First-principles data

| Crystal | Symmetry | Case | Theory | Energy cost of the most favourable interchange of one cadmium atom and one vanadium atom [eV] |
|---|---|---|---|---|
| V<sub>2</sub>Cd<sub>2</sub>BaO<sub>8</sub> | #142 | elements: Cd and V | r2SCAN+U | 4.13 |